Simulation summary

r²SCAN gives the (111) face of L21 ScAg2In (remark: perhaps lowered by a distortion) a surface energy of 1.25 J/m².
HSE gives triclinic tetravanadium heptoxide (V4O7) in P-1 a formation energy of -2.68 eV per atom. Experiment gives V4O7 (P-1) a formation enthalpy of -631 kcal/mol (298 K).
r²SCAN gives triclinic Sr4CdSn11O16 in P1 a bulk modulus of 40 GPa.
r²SCAN predicts that monoclinic Sr2HgTeO6 in P2_1/c has a bulk modulus of 96 GPa.
r²SCAN gives cubic Ni6ZnAl in Fm-3m a volume of 11.0 Å³ per atom.
band alignment in G0W0 (on r2SCAN's bands) predicts that the (210) surface of GaBH4 in F-43m (remark: the crystal distorts in a learned potential) has an ionisation energy by G0W0 at the most stable face of 7.63 eV and an electron affinity by G0W0 at the most stable face of 2.24 eV.
r2SCAN+rVV10 predicts that the (001) face of tetragonal Be2GeSiP4 in I-42m (remark: may be polar) has a surface energy of 1.75 J/m².
r²SCAN predicts that hexagonal Hf5N4Te3 in P-6m2 has a magnetic moment of 0.00 μB per atom.
r2SCAN+rVV10 predicts that tetragonal Zr8TiNbZn2Sb4 in P4_2/mcm has a largest atomic moment of 0.55 μB, a magnetisation of 0.01 T, a size of the spin polarisation at Fermi level of 5 % and a lead of parallel spins over the best other order of 15 meV per magnetic atom.
an optimally tuned hybrid with spin-orbit coupling predicts that orthorhombic LiMg2Hf2TaN6 in Fddd has a computed band gap of 1.46 eV.
r²SCAN predicts that Rb2Ti2O5 in C2/m has a volume of 19.1 Å³ per atom.
r²SCAN gives Li2MgTi3O8 in P213 a computed band gap of 3.85 eV.